Simulation summary

When an O atom (bonded to 2 In and 2 Ga; 3.62 Å from the defect) at an O vacancy holding one H (charge +1; as H on metal; the missing O was bonded to 4 In; nearest metals In at 1.9 Å, In at 2.3 Å, In at 2.6 Å, In at 2.8 Å and In at 3.3 Å) in amorphous In-Ga oxide (In:Ga = 3:1) is calculated with HSE06 on r2SCAN geometries (remark: such values missed their lab check; a learned potential made the glass), the ¹⁷O quadrupolar coupling constant C_Q is -2.30 MHz. We ran r2SCAN+rVV10 on a wurtzite Al0.67Sc0.33N(0001) capacitor with short-circuited Mo(110) electrodes (8 cation planes thick, ordered alloy with zigzag chains of the rarer cation, bcc Mo strained to fit the film, single domain, with In in place of all the outermost cations at its top interface, polarized away from the top interface, at the interface that the polarization points toward) (remark: not checked against measurements; an interface reacted) and found that its 2D density of N(film)···Mo(electrode) close contacts is 1.2 per nm², its smallest interatomic separation between film-side N and electrode-side Mo is 2.55 angstrom, its average N(film)–Mo(electrode) contact distance is 2.55 angstrom, its 2D density of Al(film)···Mo(electrode) close contacts is 15.7 per nm², its smallest interatomic separation between film-side Al and electrode-side Mo is 2.75 angstrom and its average Al(film)–Mo(electrode) contact distance is 2.93 angstrom. When Bi on Y's site in cubic Y2O3 in Ia-3 (in its lowest form at each charge) is calculated with HSE06 hybrid DFT (remark: not checked against measurements), the P_min (q = +2, EF at VBM), lowest principal value of the elastic dipole tensor Pij (P > 0 for expansion) is -3.3 eV, the intermediate principal component of the defect elastic dipole in charge state +2, Fermi energy at the valence-band maximum, positive for a defect that expands the host is -3.3 eV and the P1 in the +2 charge state for EF = Ev (elastic dipole principal values ordered P1 ≥ P2 ≥ P3, positive for dilatation of the crystal) is -0.6 eV. When an O atom (bonded to 2 In and 1 Ga; 2.78 Å from the defect) at an O vacancy (charge 0; the missing O was bonded to 2 In, 1 Ga and 1 Zn; nearest metals In at 1.9 Å, Ga at 2.2 Å, Zn at 2.4 Å, In at 2.8 Å and Ga at 3.5 Å) in amorphous In-Ga-Zn oxide (In:Ga:Zn = 2:3:1) is calculated with r2SCAN meta-GGA (remark: not checked against measurements; a learned potential made the glass; with the core hole its sign may differ), the initial-state chemical shift of the O 1s binding energy from its mean in the defect-free film is 0.08 eV and the defect-induced initial-state shift in the O 1s binding energy of the same atom is 0.22 eV. We ran PBEsol on HSE06 geometries on Pd on Si's site in zinc-blende SiGe in F-43m (an ordered alloy, charge -1, spin 1/2, about C1 symmetry, nucleus: Si with 4 Ge at 2.39 to 2.41 Å, 3.91 Å from the atom with the most spin) (remark: not the lowest state that a search found; the ground state is unsure; sensitive to the k-mesh) and found that its local spin population from Voronoi analysis is 0.014 electrons. We ran r2SCAN+rVV10 on the etch step (*Ge)2(*GeH)Ge(OCH3) + HCl(g) → (*Ge)2GeCl(OCH3) + *GeH2 (HCl breaking the Ge-Ge dimer bond) on H/Ge(100)-(2×1) with H-Ge-Ge-H dimers (simulation cell of 1.28 nm²) (remark: this method missed its lab check on barriers; a proton is already shared or passed in the adsorbed state) and found that its energy barrier from the adsorbed reactants to the transition state is 1.53 eV. When the gas-phase ligand exchange Ni(CH2CHCH2)Cp + In(CH3)3 → Ni(CH3)Cp + In(CH2CHCH2)(CH3)2 is calculated with r2SCAN-D4//ωB97X-D3(BJ) (remark: not checked against measurements), the enthalpy change from reactants to products at 298 K is 142.7 kJ mol⁻¹. We ran RPBE//rev-vdW-DF2 on the reaction N2H4* + Br* → NH2NH* + HBr* on Mo(321) precovered with 6.3 Br per nm² (in-plane cell area 1.11 nm²) (remark: the layer rearranges into a higher form than its reference, and a lower one may exist; it binds differently on the clean surface) and found that its coverage-induced shift of the transition-state energy from its clean-surface value, both relative to the gas phase is 1.67 eV. We ran B2GP-PLYP-D3(BJ)//ωB97X-D3(BJ) on gas-phase electron-impact dissociative ionization of ScCl3(THF) to ScCl2(THF)⁺ + Cl, with 2 electrons outgoing (thf: tetrahydrofuran) (remark: not checked against measurements) and found that its thermodynamic threshold (T = 0 K) is 11.09 eV. When a gain peak (mostly the O-H stretch of hydrogen-bonded OH bonded to two Hf; the higher in wavenumber of 2 such) in the infrared difference spectrum (after less before, reacting groups only, field normal to the surface, 20 cm-1 line width) of the step O-H* + MoF6 → O-MoF5* + HF on hydroxylated (-111) face of monoclinic-phase HfO2 with singly coordinated OH at 2.3 nm⁻² and bridging OH at 2.3 nm⁻² (in-plane cell area of 1.3 nm²) is calculated with r2SCAN+rVV10 (remark: such values missed their lab check in r2SCAN+rVV10; other bonds also changed, which the equation doesn't show; the product may have lower forms), the harmonic frequency is 3748 1/cm. We ran HSE06 hybrid DFT on Os_Al in wurtzite AlN (N↑ − N↓ equivalent to 1 μB at q = +2 and 0 μB at q = +1) (remark: such energies were too low in their lab check) and found that its vertical PL energy, conduction band electron captured by the defect at q = +2 is 3.55 eV, its vertical defect-to-conduction-band transition energy, initial charge +1 is 4.89 eV, its vertical photoluminescence energy for hole capture at charge +1 is 0.70 eV and its vertical optical transition energy for hole ionization at q = +2 is 2.04 eV. We ran r2SCAN meta-GGA on an O atom (bonded to 2 Ga; to 2 In and 1 Ga without the defect; 3.73 Å from the defect) at interstitial H (charge -1; as a hydroxyl; nearest metals Zn at 2.4 Å, Zn at 2.7 Å, In at 2.7 Å, In at 2.9 Å and In at 2.9 Å) in amorphous phase of In-Ga-Zn-O with 3:1:1 cation stoichiometry (remark: not checked against measurements; a learned potential made the glass; metals trap two of the electrons, and in HSE06 such forms are almost never as stable as charge +1; includes a lasting rearrangement of the glass; without the cell's charged background, about 0.2 eV higher per unit of positive charge; with the core hole its sign may differ) and found that its initial-state chemical shift of the O 1s binding energy from its mean in the defect-free film is -0.51 eV and its defect-induced initial-state shift in the O 1s binding energy of the same atom is -0.73 eV.